Crystal & Space group & Functional & Result \\
\hline
Ba3Cu6SiGe2 & C2/m & r²SCAN & mass per unit volume 6.147 g/cm³; average nearest-neighbor distance 2.620 Å; a 7.310 Å; unit cell dimension b 12.65 Å; c-axis length 6.150 Å; conventional-cell β 113.4 degrees \\
triclinic Ag$_{2}$Y$_{2}$S$_{2}$TeSe & P1 & r²SCAN & mass per unit volume 5.644 g/cm³; average nearest-neighbor distance 2.696 Å; a 4.266 Å; unit cell dimension b 6.771 Å; c-axis length 6.776 Å; mean nearest-neighbour (NN) distance of selenium for a coordination number of 5 2.828 Å \\